DFT results

Task: estimate the DFT (r2SCAN) result for intermetallic Mg₁₇Ga₁₂ in #217.
Answer: stiffness matrix element C11 88.9 GPa, stiffness matrix element C12 32.5 GPa and stiffness matrix element C44 17.0 GPa

Task: estimate the DFT (r2SCAN) result for aluminum tin sulfide (Al₄SnS₇) in #31.
Answer: stiffness matrix element C44 15.7 GPa, stiffness matrix element C55 21.6 GPa and stiffness matrix element C66 15.0 GPa